Compound  Case  Method  Remark  Result
Ca and Ge co-doped wurtzite GaN (25% and 25% of cation sites, respectively)  fully relaxed, single Ga24Ca12Ge12N48 SQS  r2SCAN+rVV10  -  density 5.072 g/cm³; effective polar phonon frequency (perpendicular to c) 459 cm-1; effective polar phonon frequency (along c) 456 cm-1
HfO2:Si (12.5 cat%) in the monoclinic P21/c phase  fully relaxed, single Hf28Si4O64 SQS  r2SCAN+rVV10  the monoclinic phase is strongly distorted  density 9.450 g/cm³; effective polar phonon frequency 319 cm-1